Crystal, Symmetry, Method, Remark, Energy of mixing from YInGa2O6 and YInAl2O6 in the R3 structure [meV/atom]
Y₂In₂Al₃GaO₁₂, R3, r2SCAN, doubtful: it includes the strain energy of another functional's geometry, -1.086